Computed values

We ran DFT-HSE06 on neutral In<sub>Pt</sub> (8-fold site) in BaPt<sub>4</sub>In<sub>6</sub> (P-6m2) (cell size N<sub>atoms</sub> = 33) and found that its density of states within about 0.4 eV of the Fermi energy is 0.297 states/eV per atom. When N substituting for C in Nb2GaC MAX phase (P63/mmc) (1 in 8) is calculated with r²SCAN-L, the density of states within about 0.4 eV of the Fermi energy is 0.423 states/eV per atom. We ran DFT-r2SCAN on neutral Vac<sub>Sn</sub> in Ni<sub>2</sub>SnSb (P-6m2) (cell size N<sub>atoms</sub> = 32) and found that its density of states within about 0.4 eV of the Fermi energy is 0.506 states/eV per atom. We ran DFT (LDA) on Ta7NbN4 (P3m1) and found that its density of states within about 0.4 eV of the Fermi energy is 0.420 states/eV per atom. We ran DFT (LDA) on VWBC (Pm) and found that its density of states within about 0.4 eV of the Fermi energy is 0.508 states/eV per atom. We ran TM on Sn<sub>Hf</sub> in rock-salt hafnium carbide (1-in-16 replacement) and found that its density of states within about 0.4 eV of the Fermi energy is 0.153 states/eV per atom. We ran DFT-PBEsol on a neutral Au-on-Y antisite in Y3AuAl3Si2 (P31m) (54-atom cell) and found that its density of states within about 0.4 eV of the Fermi energy is 0.452 states/eV per atom. We ran DFT-HSE06 on WTi<sub>2</sub>VO<sub>8</sub> (Cmmm) (remark: not the ground state) and found that its density of states within about 0.4 eV of the Fermi energy is 0.163 states/eV per atom, its near-E<sub>F</sub> spin polarization is 85.00 % and its highest spin moment of any atom is 1.768 μ_B. We ran DFT-HSE06 on a neutral La vacancy (site 1 of 4) in La7Ir2Te2 (Imm2) (33-atom cell) and found that its density of states within about 0.4 eV of the Fermi energy is 0.772 states/eV per atom. We ran DFT-PBEsol on neutral Zr<sub>i</sub> in Zr<sub>6</sub>IrSb<sub>2</sub> (P31m) (cell size N<sub>atoms</sub> = 27) and found that its density of states within about 0.4 eV of the Fermi energy is 0.752 states/eV per atom. When La<sub>4</sub>PSeS<sub>2</sub> (I-4m2) is calculated with DFT-PBEsol, the density of states within about 0.4 eV of the Fermi energy is 0.486 states/eV per atom, the modulus of rigidity (Hill average) is 44.30 GPa, the Hill Young's modulus E<sub>H</sub> is 113.0 GPa, the highest phonon frequency at q = 0 for the cell used in the calculation is 265.1 1/cm, the La<sub>4</sub>PSe<sub>3</sub>–La<sub>4</sub>PS<sub>3</sub> mixing energy (I4/mmm endmembers as reference) is 7.915 meV atom⁻¹ and the Poisson's ratio ν<sub>H</sub> in the Hill approximation is 0.276. We ran HSE12s on Zr3TiTe8 (R-3m) (remark: doubtful) and found that its density of states within about 0.4 eV of the Fermi energy is 0.183 states/eV per atom. When a neutral B vacancy in YPdBC (P4/nmm) (32-atom cell) is calculated with DFT-PBEsol, the density of states within about 0.4 eV of the Fermi energy is 0.229 states/eV per atom. We ran DFT-PBEsol on Au<sub>8</sub>In<sub>2</sub>Ge (Immm) and found that its density of states within about 0.4 eV of the Fermi energy is 0.332 states/eV per atom. When neutral Vac<sub>Te</sub> (site 2 of 2) in Y<sub>8</sub>SiBi<sub>3</sub>Te<sub>4</sub> (R-3m) (cell size N<sub>atoms</sub> = 32) is calculated with AM05, the density of states within about 0.4 eV of the Fermi energy is 0.410 states/eV per atom. When neutral S<sub>Se</sub> in TiMo<sub>3</sub>S<sub>6</sub>Se<sub>2</sub> (Pmm2) (cell size N<sub>atoms</sub> = 24) is calculated with DFT-r2SCAN, the density of states within about 0.4 eV of the Fermi energy is 0.316 states/eV per atom. When Fe6CoPd3Ni2 (P4mm) is calculated with rev-vdW-DF2, the density of states within about 0.4 eV of the Fermi energy is 0.896 states/eV per atom, the near-E<sub>F</sub> spin polarization is -55.10 % and the highest spin moment of any atom is 2.814 μ_B. We ran DFT-PBEsol on a neutral Nb vacancy in NbCo4Al5 (P4/mmm) (40-atom cell) and found that its density of states within about 0.4 eV of the Fermi energy is 0.495 states/eV per atom. We ran DFT-HSE06 on neutral Vac<sub>Al</sub> in Au<sub>4</sub>Al (I4/m) (cell size N<sub>atoms</sub> = 25) and found that its density of states within about 0.4 eV of the Fermi energy is 0.238 states/eV per atom. When IrGe<sub>2</sub> (Fm-3m) is calculated with DFT (LDA), the density of states within about 0.4 eV of the Fermi energy is 0.449 states/eV per atom. When neutral Vac<sub>Te</sub> in MgPd<sub>7</sub>Te<sub>2</sub> (I4/mmm) (cell size N<sub>atoms</sub> = 30) is calculated with TM, the density of states within about 0.4 eV of the Fermi energy is 0.512 states/eV per atom. We ran AM05 on S<sub>O</sub> (next to 4 Ca) in Ca<sub>2</sub>Ru<sub>2</sub>O<sub>7</sub> (I4<sub>1</sub>/amd) (1-in-28 replacement) and found that its density of states within about 0.4 eV of the Fermi energy is 0.575 states/eV per atom. When neutral Hf<sub>Ta</sub> (site 3 of 3) in HfTa<sub>3</sub>Nb<sub>2</sub>N<sub>6</sub> (P3m1) (cell size N<sub>atoms</sub> = 48) is calculated with DFT-r2SCAN, the density of states within about 0.4 eV of the Fermi energy is 0.214 states/eV per atom. We ran DFT-r2SCAN on neutral Vac<sub>Sn</sub> (site 2 of 6) in Sn<sub>3</sub>Ge<sub>2</sub> (Cm) (cell size N<sub>atoms</sub> = 30) and found that its density of states within about 0.4 eV of the Fermi energy is 0.265 states/eV per atom. We ran MS-B86bl on neutral O<sub>i</sub> in Y<sub>6</sub>As<sub>5</sub>Bi (C2/m) (cell size N<sub>atoms</sub> = 36) and found that its density of states within about 0.4 eV of the Fermi energy is 0.119 states/eV per atom. We ran DFT-PBEsol on Hg<sub>In</sub> in Mg<sub>2</sub>InBi (Pmmn) (1-in-8 replacement) and found that its density of states within about 0.4 eV of the Fermi energy is 0.446 states/eV per atom. We ran DFT-PBEsol on V<sub>3</sub>Ru (Fm-3m) and found that its density of states within about 0.4 eV of the Fermi energy is 0.667 states/eV per atom. We ran GFN1-xTB (tight binding) on Ge<sub>C</sub> in Si<sub>5</sub>C (P-4m2) (1-in-8 replacement) and found that its density of states within about 0.4 eV of the Fermi energy is 0.054 states/eV per atom. We ran SG4 on Ce<sub>Ba</sub> in Ba<sub>2</sub>CuO<sub>3</sub> (Immm) (1-in-10 replacement) and found that its density of states within about 0.4 eV of the Fermi energy is 0.412 states/eV per atom. We ran DFT (LDA) on neutral Vac<sub>Zr</sub> in Zr<sub>2</sub>NiAl<sub>8</sub> (P4/mmm) (cell size N<sub>atoms</sub> = 33) and found that its density of states within about 0.4 eV of the Fermi energy is 0.351 states/eV per atom. When Si<sub>Ga</sub> in UPtGa (P-62m) (16.7% Si-doped) is calculated with PBEsol+SOC, the density of states within about 0.4 eV of the Fermi energy is 1.706 states/eV per atom, the net magnetic moment of the simulation cell (spin only) is 10.58 μ_B, the highest spin moment of any atom is 1.660 μ_B and the maximum absolute site-resolved orbital moment m<sub>orb</sub> is 1.856 μ_B. We ran DFT-r2SCAN on Zr<sub>Ta</sub> in Ti<sub>7</sub>TaC<sub>4</sub> (R3m) (1-in-4 replacement) and found that its density of states within about 0.4 eV of the Fermi energy is 0.511 states/eV per atom.